Calculations on a sheet of Bi2Sb4Se9 with PBE+D3(BJ) (remark: doubtful: it includes the strain energy of another functional's geometry) yield a ΔE$_{mix}$ vs. isostructural 2D Bi$_2$Se$_3$ and 2D Sb$_2$Se$_3$ of -1.455 meV/atom. With HSE06+D3(BJ), we obtain for a sheet of Bi5SbSe9 (remark: doubtful: it includes the strain energy of another functional's geometry) a ΔE$_{mix}$ vs. isostructural 2D Bi$_2$Se$_3$ and 2D Sb$_2$Se$_3$ of -1.097 meV/atom.